[PBEsol] potassium niobate (No. 38), under biaxial strain of +2.4% in the (001) plane, other dimensions fixed: frequency of the lowest Γ-point optical mode (negative values denote imaginary frequencies) = -214.5 1/cm, ε∞ (isotropic average) = 5.394, mean long-wavelength refractive index = 2.322; vs experiment: unstrained KNbO3 (Amm2): electronic permittivity 4.5 (single crystal, at 1060 nm, square of refractive index at 1.06 um), refractive index 2.2 (single crystal, at 633 nm)
[r2SCAN] wurtzite ZnO (P63mc), -2.25% biaxial strain in the (10-10) plane, other dimensions held: strain energy = 12.75 meV atom⁻¹, average in-plane stress (tensile positive) = -8.016 GPa
[PBEsol] Sr3PdAl3Ge2 (P-62m), on the lattice of Ca3PdAl3Ge2: phonon contribution to the basal-plane electrical resistivity at 300 K = 32.17 μΩ-cm, c-axis resistivity due to electron-phonon scattering at 300 K = 95.72 μΩ-cm, electron-phonon interaction constant lambda = 0.310, electron MFP at 300 K = 7.785 nm
[PBEsol] PbAgCuSrSSe₃ (No. 1) (remark: without LO-TO splitting): ω_max(Γ) = 317 1/cm
[HISS+SOC] barium yttrium oxide (No. 227): frequency of the lowest Γ-point optical mode (negative values denote imaginary frequencies) = 114.1 1/cm
[HSE06] PdTa₂Sb₃ (No. 115): elastic constant C33 = 248.0 GPa, elastic constant C44 = 58.59 GPa, ν_VRH = 0.319, speed of sound (longitudinal, polycrystalline) = 4.455 km s⁻¹, polycrystalline shear wave velocity = 2.299 km s⁻¹, ΘD (elastic) = 281.9 K
[PBEsol] Hg2ZnSeTe2 (Imm2), -2.4% uniaxial strain along [100]: strain energy = 2.611 meV atom⁻¹, σ_uniaxial (tensile > 0) = -1.156 GPa
[r2SCAN] AgLaCa₂F₈ (No. 139): average electron effective mass = 0.62 mₑ
[r²SCAN+D3(BJ)-ATM] TeSeO6 (R-3): frequency of the lowest Γ-point optical mode (negative values denote imaginary frequencies) = 234.5 1/cm, ε∞ (isotropic average) = 5.322, mean long-wavelength refractive index = 2.307
[PBEsol] GaCdCrF₆ (No. 149) (remark: without LO-TO splitting): ω_max(Γ) = 486 1/cm
[r2SCAN] SrAg₂I₄ (No. 12): average nearest-neighbor distance at the 4-coordinate Ag site = 2.875 Å
[PBEsol] Sr3BeN2O (P4/mmm): elastic constant C13 = 41.08 GPa, elastic constant C33 = 181.2 GPa, elastic constant C44 = 17.18 GPa, ν_VRH = 0.306, speed of sound (longitudinal, polycrystalline) = 5.411 km s⁻¹, polycrystalline shear wave velocity = 2.862 km s⁻¹
[HSE06] AuIrY₂C (No. 123): density of states within about 0.2 eV of the Fermi energy = 0.259 states/eV per atom, isotropic shear modulus μ (Hill approximation) = 63.94 GPa, Young's modulus (Voigt–Reuss–Hill average) = 164.8 GPa, elastic constant C11 = 217.7 GPa, elastic constant C12 = 45.28 GPa, elastic constant C13 = 60.90 GPa
[mBEEF] Ta4Cr3RuN4 (I4mm): volume per atom = 11.0 Å3/atom
[LDA] ordered WGe₀.₅Si₁.₅ (No. 123): theoretical band gap Eg = 0.00 eV
[TM] B20 AlPd: volume per atom = 14.3 Å3/atom
[PBEsol] Al₃Cu₄W (No. 123): compression modulus = 159 GPa
[RPA@r²SCAN] ordered Hf₀.₅Zr₀.₅Cl₂ (No. 6): E_mix (ref. ZrCl₂ and HfCl₂, both R3m) = 2.250 meV atom⁻¹
[PET-OMat-S (machine-learned potential)] ZrPdP (P-62m): isotropic shear modulus μ (Hill approximation) = 66.62 GPa, Young's modulus (Voigt–Reuss–Hill average) = 174.7 GPa, elastic constant C11 = 229.4 GPa, elastic constant C12 = 102.2 GPa, elastic constant C13 = 126.2 GPa, elastic constant C33 = 217.7 GPa
[vdW-DF2] Ge4RuP4 (P1), +3% biaxial strain in the (001) plane: theoretical band gap Eg = 0.84 eV
[PET-OMAD-S (machine-learned potential)] Sn₄S₂SeTe (No. 8) (remark: without LO-TO splitting): ω_max(Γ) = 185 1/cm
[HSE06+D3(BJ)] orthorhombic copper germanate (No. 51), uniaxial [010] strain of -1.5%, laterally clamped (remark: not the ground state): net magnetic moment μ = 0.20 μB/atom
[r2SCAN] sodium lutetium sulfide (No. 166), biaxially strained by +1.5% in the (0001) plane: ε(0) = 12.7
[r²SCAN+D3(BJ)] Sr₂H₄SeS₃ (No. 8), uniaxial [001] strain of -3%, laterally clamped (remark: without LO-TO splitting): ω_max(Γ) = 2684 1/cm
[HSE06] Al₈NiNb₂ (No. 123): frequency of the lowest Γ-point optical mode (negative values denote imaginary frequencies) = 119.1 1/cm
[vdW-DF2] SrGa4S7 (C2/c): volume per atom = 26.5 Å3/atom
[PET-OMAD-S (machine-learned potential)] pyrite-type platinum diphosphide (No. 205): compression modulus = 171 GPa
[MS-PBEl] MgZr3O (Pm-3m): ΔEf = -1.00 eV/atom
[MS0] MoP2 (C2/m): volume per atom = 14.5 Å3/atom
[LDA] AgNi₂Fe (No. 166): theoretical band gap Eg = 0.00 eV
[LDA] Pb₂HfSiO₈ (No. 119): volume per atom = 12.5 Å3/atom
[HSE06] ordered Sr₀.₅Ca₀.₅I₂ (No. 65): theoretical band gap Eg = 4.55 eV